At the HSE06, intrinsic part, bands filled at 300 K level, BaZn (#221) shows a HSE06 SHC of 326 ħ/e S/cm and a HSE06 spin Hall conductivity with spin polarization parallel to the spin current of 0 ħ/e S/cm.